transition state of the gas-phase ligand exchange Ru(MeCp)2 + Al(CH3)3 → Ru(MeCp)(CH3) + Al(MeCp)(CH3)2, 2-step reaction in the singlet state, step 1 by ωB97X-D3(BJ) => magnitude of the imaginary frequency 135 cm-1, total Hirshfeld charge on the first reactant's atoms 0.27 e
InGaZnO4 [P2/m], Li on Zn's site next to Li on Zn's site, with its cations ordered, net spin 1 μB at charge +1 and 0 μB at charge 0 by HSE06 (remark: from an extrapolated curve; such values missed their lab check) => relaxation energy (charge +1, from the geometry of charge 0) 1.17 eV, Huang Rhys factor (charge +1, from the geometry of charge 0) 43
bare monoclinic-phase HfO₂ (1̄11) substrate, Cl atom (in Cl3Si; bonded to Si; one of 2 alike) of the adsorbed product of the step SiCl4 → SiCl3* + Cl*, adsorbed at a surface density of 0.76 × 10¹⁴ per cm² by r2SCAN ΔSCF on r2SCAN+rVV10 geometries (remark: not checked against measurements; the product may have lower forms) => core-level Cl 2p3/2 binding-energy shift (relative to Cl bonded to Si in gaseous SiCl4) -1.08 eV, initial-state part of the Cl 2p3/2 shift (relative to Cl bonded to Si in gaseous SiCl4) -0.09 eV, final-state (screening) part of the Cl 2p3/2 shift (relative to Cl bonded to Si in gaseous SiCl4) -0.99 eV
amorphous Ga-Zn oxide (Ga:Zn = 1:5), O atom (bonded to 2 Ga and 2 Zn; 3.90 Å from the defect) at interstitial H (charge +1; as a hydroxyl; nearest metals Zn at 2.5 Å, Ga at 2.5 Å, Zn at 2.5 Å, Zn at 2.6 Å and Zn at 2.7 Å) by r2SCAN (remark: such values missed their lab check; a learned potential made the glass; the sign means little, as η is near 1) => quadrupole coupling C_Q of ¹⁷O 2.84 MHz, field-gradient asymmetry η 0.92